We ran r²SCAN on Sc$_{6}$Ir$_{2}$In in Immm and found that its states at the Fermi level is 0.99 per eV per atom.

When VPd$_{6}$Te in P4/mmm is calculated with r²SCAN, the states at the Fermi level is 0.74 per eV per atom.

When Au8In2Al3 in Cmmm is calculated with r²SCAN, the states at the Fermi level is 0.30 per eV per atom.

When Rb3CaCe2S6 in C2/m is calculated with r²SCAN+rVV10, the states at the Fermi level is 0.90 per eV per atom.

We ran r²SCAN on U$_{3}$Al$_{2}$Si$_{3}$ in I4cm and found that its states at the Fermi level is 0.62 per eV per atom.

We ran r²SCAN on Hf$_{4}$PtGa in P4/mcc and found that its states at the Fermi level is 1.01 per eV per atom.

When ZrMoCr$_{4}$ in F-43m is calculated with r²SCAN, the states at the Fermi level is 0.86 per eV per atom.

We ran r²SCAN on Nb13In3 in Amm2 and found that its states at the Fermi level is 0.91 per eV per atom.

When Y$_{3}$Pd$_{12}$Al in P4/mmm is calculated with r²SCAN, the states at the Fermi level is 0.54 per eV per atom.

We ran r²SCAN on LaZrGe in I4/mmm and found that its states at the Fermi level is 0.61 per eV per atom.

When ZrTaMoIr in F-43m is calculated with r²SCAN, the states at the Fermi level is 0.26 per eV per atom.

When Sr$_{2}$Pt$_{5}$Cu$_{5}$ in Pmmm is calculated with r²SCAN, the states at the Fermi level is 0.34 per eV per atom.

When MnCo$_{2}$Ni$_{8}$ in C2/m is calculated with r²SCAN, the states at the Fermi level is 0.78 per eV per atom.

When Y$_{2}$MgIr$_{4}$Sn$_{3}$ in P-4m2 is calculated with r²SCAN, the states at the Fermi level is 0.50 per eV per atom.

When YAg7Al5 in Imm2 is calculated with r²SCAN, the states at the Fermi level is 0.31 per eV per atom.

We ran r²SCAN on Ti$_{5}$B$_{6}$ in Cmmm and found that its states at the Fermi level is 0.36 per eV per atom.